Calculated properties

RPBE//r²SCAN+rVV10 gives the reaction C8H17S* + H2O → OctSH + OH* at a full inhibitor layer of 1-octanethiol (bound by OctSH → C8H17S* + ½ H2; 6.1 per nm²) on clean W(110) (1.48 nm² supercell) (remark: r2SCAN+rVV10 missed its lab check on layers' densities and losses; a higher saddle may lie on the way; other bonds change too) a largest barrier from a minimum on the path itself of 0.76 eV.